Simulation summary

Task: estimate the r2SCAN meta-GGA result for Cs2PoF6 (Fm-3m).
Answer: calculated density 4.73 g/cc, E_compound − E_competing phases 50 meV per atom and crystal binding energy relative to isolated atoms 3.66 eV atom⁻¹

Task: estimate the r2SCAN+U result for WFeHg2O6 (C2/m).
Answer: calculated density 5.09 g/cc and E_compound − E_competing phases 200 meV per atom

Q: What does DFT (PBE) give for Pd4Nb3Sb4 (P-43m)?
A: The calculated density is 8.10 g/cc, the E_compound − E_competing phases is 225 meV per atom, the crystal binding energy relative to isolated atoms is 4.40 eV atom⁻¹ and the density of states at the Fermi level is 0.99 per eV per atom.

Task: estimate the r2SCAN+U result for CoCs2SiO5 (R3m).
Answer: calculated density 3.62 g/cc and E_compound − E_competing phases 123 meV per atom